DFT results

Se (C2/c) was studied in PBEsol+D3, where its me* equals 0.25 mₑ.
Within DFT (r2SCAN), LaAlGeN2O2 (P3m1) is found to have a me* of 0.47 mₑ.
Within r²SCAN+rVV10, CO2 (P42/mnm) (under an applied pressure of 4 GPa) is found to have a me* of 0.78 mₑ.
AuAsS4 (C2/c) was studied in DFT (LDA), where its me* equals 0.87 mₑ.
Sc2BiSbSe6 (Cm) (+3% shear strain between [001] and [010]) was studied in r²SCAN+D3(BJ), where its me* equals 0.61 mₑ.
Within rev-vdW-DF2, ScGe2SbTe5 (P3m1) (under an applied pressure of 2 GPa) (remark: doubtful: the gap is so narrow that the bands may be inverted) is found to have a me* of 0.51 mₑ.
InB3N4 (Amm2) (-0.75% (010) biaxial strain) was studied in DFT (PBEsol) (remark: doubtful: two programs disagree under PBEsol), where its me* equals 0.38 mₑ.
Within rVV10, 1T-Sc2CCl2 is found to have a me* of 0.56 mₑ.
Within HLE16, alpha-AgAlO2 (uniaxial [11-20] strain of +0.75%) is found to have a me* of 0.48 mₑ.
Hg2Zn5S7 (I-4m2) (-1% (001) biaxial strain) was studied in DFT (PBEsol), where its me* equals 0.13 mₑ.
Within rev-vdW-DF2, Ac4SiGeI4 (P2/m) (+1.2% biaxial strain in the (001) plane) (remark: doubtful) is found to have a me* of 0.35 mₑ.
BiSeI (P21/m) (+1% biaxial strain in the (100) plane, other dimensions held) was studied in LAK, where its me* equals 0.28 mₑ.
Cs2PbCl2At2 (I4/mmm) was studied in DFT (LDA), where its me* equals 0.32 mₑ.
ordered Ga0.5Al0.5P (P3m1) was studied in TM, where its me* equals 0.32 mₑ.
Within mBJ, InGaAl2BSb5 (Cm) is found to have a me* of 0.14 mₑ.
Within mTASK, CsO2Cl (Cmcm) (+3% biaxial strain in the (100) plane) (remark: doubtful: the result may have an error that comes from the set-up or the analysis) is found to have a me* of 1.29 mₑ.
BaCaNH (P63mc) (+1.2% uniaxial strain along [0001]) was studied in DFT (r2SCAN), where its me* equals 2.84 mₑ.
Within DFT (PBEsol), β-Be3N2 (-1.5% (0001) biaxial strain) is found to have a me* of 0.34 mₑ.
LaTaN2O (Fmmm) (uniaxial [100] strain of +3%) was studied in vdW-DF-cx, where its me* equals 0.34 mₑ.
C2N2S2Se (Pnma) (+1.2% biaxial strain in the (001) plane) was studied in HISS, where its me* equals 0.78 mₑ.
Within GLLB-SC, BaTiO3 (Amm2) (under +3.6% shear between [001] and [010]) is found to have a me* of 0.96 mₑ. Experiment gives unstrained BaTiO3 (phase not stated) an electron mass of 10 m_e (smallest effective mass, slightly oxygen-deficient).
BP (P63/mmc) was studied in DFT (r2SCAN), where its me* equals 0.43 mₑ. In the lab, BP (zincblende, F-43m) shows an electron mass of 0.67 m_e (300 K).
Within r²SCAN+D3(BJ), C2H8FN4O4P (Cc) (-1.5% strain along [001], no Poisson relaxation) (remark: doubtful) is found to have a me* of 3.40 mₑ.
C8H9NSe (P-1) (+1.5% (001) biaxial strain) was studied in rVV10, where its me* equals 1.31 mₑ.